Simulation summary

With a learned potential, on slabs that it relaxed and DFT didn't, we obtain for B2GeIrMg4 in I4/mcm (face: (0 0 1)) a mean surface energy of the equilibrium shape, from slabs that a learned potential relaxed and DFT didn't of 1.18 J/m², a share of the equilibrium shape on its main form of face, from slabs that a learned potential relaxed and DFT didn't of 49 %, a flatness of the equilibrium shape, from slabs that a learned potential relaxed and DFT didn't of 1.48, an elongation of the equilibrium shape, from slabs that a learned potential relaxed and DFT didn't of 1, a sphericity of the equilibrium shape, from slabs that a learned potential relaxed and DFT didn't of 0.93 and a share of the equilibrium shape on {001}, from slabs that a learned potential relaxed and DFT didn't of 17 %.

Calculations on Li3CuF6 in R-3 with a learned potential, on slabs that it relaxed and DFT didn't yield a mean surface energy of the equilibrium shape, from slabs that a learned potential relaxed and DFT didn't of 0.47 J/m², a share of the equilibrium shape on its main form of face, from slabs that a learned potential relaxed and DFT didn't of 49 %, a flatness of the equilibrium shape, from slabs that a learned potential relaxed and DFT didn't of 1, an elongation of the equilibrium shape, from slabs that a learned potential relaxed and DFT didn't of 1.13 and a sphericity of the equilibrium shape, from slabs that a learned potential relaxed and DFT didn't of 0.92.